First-principles data

formula	space group	case	functional	remark	surface formation energy [J m⁻²]
(1 1 0)-oriented Ag1 Cu5 Zn4 surface	#123	thickness t = 4.2 Å	r2SCAN	doubtful: the cells may differ in a second way, such as a distortion that only some of them made, so their differences needn't come from the stated change	1.20
(1 0 0)-oriented Ir3 Zn1 surface	#44	thickness t = 5.4 Å	LDA	doubtful: it includes the strain energy of another functional's geometry	3.54
(1 1 0)-oriented Pb1 S5 Sr4 surface	#87	thickness t = 6.7 Å	BLYP	doubtful: it includes the strain energy of another functional's geometry	0.60
(0 1 0)-oriented Ge2 La2 Pd1 surface	#12	thickness t = 4.4 Å	PET-OMAD-S (machine-learned potential)	-	1.03